When AuCuHf2Si4 [P-4m2] is calculated with DFT (PBEsol), the atomic volume is 15.6 Å3/atom. We ran PET-OMat-S (machine-learned potential) on Pt2Si3W [Pmc21] and found that its shear modulus (VRH average) is 88.39 GPa, its isotropic Young's modulus in the Voigt–Reuss–Hill (VRH) scheme is 229.6 GPa, its νH is 0.299, its isotropic aggregate VP is 5.046 km/s, its transverse elastic wave velocity in the polycrystal is 2.703 km/s and its Debye temperature from elastic constants is 363.9 K. When BeSe2Zn [P3m1] is calculated with PET-OMat-S (machine-learned potential), the minimum optical phonon frequency ω_min at the Γ point (imaginary modes negative) is 74.65 cm⁻¹. When titanium dioxide [P42/nmc] (at the lattice parameters of HfO2) is calculated with AM05, the conduction-band effective mass is 0.69 m0. In experiments on unstrained TiO2 (anatase, I41/amd), the electron mass is 1 m_e (approximate).